Calculated properties

We ran PBEsol ΔSCF on r2SCAN+rVV10 geometries on an I atom (bonded to Ti, and to 2 Rh of the surface) of intact adsorbed TiI4 on clean Rh(111) surface (coverage 1.01 × 10¹⁴ cm⁻²) (remark: its lab check passed, but had no case like this; partly dissociated, with a bond stretched by over 18%; at best metastable, as a reacted form is lower) and found that its core-level I 3d5/2 binding energy (from the Fermi level, calibrated to one measured line) is 619.86 eV.